Formula  Case  Theory  Remark  Result
the reaction Si3H8* → SiH3SiH2* + SiH3* on Si-terminated IrSi(011) (axes b < a < c) precovered with 5.1 F per nm²  1.57 nm² cell  harmonic transition-state theory on RPBE//rev-vdW-DF2  an adsorbed state may be short-lived; it may split as it lands; the surface itself rearranges; only an estimate, as no saddle converged; further bonds break past the saddle; the reactant is unbound in this method, so this means little  log10 of the forward rate constant in s⁻¹ (200 °C) 5.6; log10 of the forward rate constant in s⁻¹ (300 °C) 6.7; log10 of the forward rate constant in s⁻¹ (400 °C) 7.4
β-gallium oxide  Be–F complex (Be<sub>Ga</sub>–F<sub>O</sub>), charge +1, spin 1/2, on the Ga site with 4 O at a mean 1.84 Å and the O site with 3 Ga at a mean 1.91 Å, about C1 symmetry, nucleus: Ga with 4 O at 1.83 to 1.87 Å, 3.25 Å from the atom with the most spin  DD-PBE0 on HSE06 geometries  the isotropic part lacks core polarization  isotropic ⁶⁹Ga hyperfine coupling a -23.7 MHz; axial ⁶⁹Ga hyperfine coupling b (A∥ = a + 2b) 0.52 MHz
Ru(0001)-(2×2)-O (hcp hollow, 1/4 ML)  band of the skeletal bend at C bonded to three C and Pt (mixed with the skeletal bend at CH bonded to two C and Pt; the higher in wavenumber of 2 such; one mode per cell) at the reacting site after the step Pt(MeCp)Me3 → Pt(MeCp)Me2* + Me*, 1.0 nm² cell  DFT (PBEsol)  not checked against measurements; the product may have lower forms  infrared intensity (per cell, field normal to the surface) 1.4 km/mol
the reaction SiH4* → SiH3* + H* on Ru/Si-terminated CsCl-type RuSi(110) precovered with 13.4 O per nm²  0.97 nm² cell  r2SCAN+rVV10//rev-vdW-DF2  the same calculation in rev-vdW-DF2 missed its lab check on clean surfaces' barriers; the layer has a lower arrangement that the search missed; the surface itself rearranges; counts from the reactant's rearranged layer; the top may be too high, as its layer is in a higher form than the reactant's; may include a further rebuilding of the surface; DFT didn't follow the whole path; an earlier saddle may be higher; it binds differently on the clean surface  energy of the transition state less that on the clean surface, both relative to the gas 1.35 eV